At the PBE level, a 2D form of HZO (+1% uniaxial strain in its plane, at right angles to a shortest lattice vector) shows an ionization energy of 7.78 eV.
At the MACE-MPA-0 (machine-learned potential) level, rocksalt cadmium sulfide (remark: doubtful: it includes the strain energy of another functional's geometry) shows an energy of formation of -0.50 eV/atom. When CdS (ZnS type) is measured, the formation enthalpy is -162 kJ/mol.
According to HSE06@PBE, Cd3Zn3Se2Te4 (P3m1, No. 156) (+2% uniaxial strain along [1-100]) has a calculated smallest direct gap of 0.798 eV.
According to PBEsol, Co2NiCu (R3m) (+2.4% biaxial strain in the (10-10) plane) has a net moment of 0.92 μB/atom.